Simulation summary

orthorhombic LaYC4 (Cmmm) / DFT (LDA) (remark: doubtful: it includes the strain energy of another functional's geometry) / E_mix (ref. YC2 and LaC2, both I4/mmm) 50.27 meV atom⁻¹